{"compound": "Pt2In3", "space_group": "P-3m1", "method": "GGA-PBEsol", "density [g/cm³]": 12.35, "mean distance to the nearest neighbour [Å]": 2.723, "lattice constant a [Å]": 4.536, "lattice constant c [Å]": 5.544, "mean distance from the Pt site to its 11 nearest neighbours [Å]": 2.891, "measured": "a = 4.53, c = 5.51 Å (D5_13)"}
{"compound": "ZrSe2", "system": "sheet, -2.4% uniaxial strain along a shortest lattice vector", "method": "GGA-PBEsol", "remark": "without LO-TO splitting", "top optical phonon [cm⁻¹]": 263}
{"compound": "TaSbO5", "space_group": "I4mm", "system": "at 5 GPa", "method": "r²SCAN", "theoretical smallest direct gap [eV]": 2.690}
{"compound": "GeBi2Te4", "system": "sheet, +2% biaxial strain in its plane", "method": "PET-OMat-S (machine-learned potential)", "energy relative to the unstrained cell [meV/atom]": 4.916, "mean in-plane stress, positive in tension [N/m]": 1.574}